First-principles data

amorphous HfO2/amorphous InGaZn4O7 heterostructure, O atom (bonded to 2 Zn at 2.06 to 2.20 Å, 1 In at 2.14 Å and 1 Hf at 2.16 Å; 3.1 Å from the defect's centre; 1.0 Å into the amorphous InGaZn4O7 from the interface) at an O vacancy (charge +2; 0.6 Å into the amorphous InGaZn4O7 from the interface) in a stack / HSE06 ΔSCF (remark: atoms' shifts narrowly missed their lab check; one small model of the interface; includes a wider rearrangement of the stack) / core-level O 1s binding-energy shift (relative to the mean line inside the amorphous InGaZn4O7 without the defect): -0.44 eV
Ni(CH3)Cl(ads) → NiCl(ads) + CH3(ads) on Ni(111) / rev-vdW-DF2 (remark: this method missed its lab check) / activation barrier from the adsorbed reactant: 0.44 eV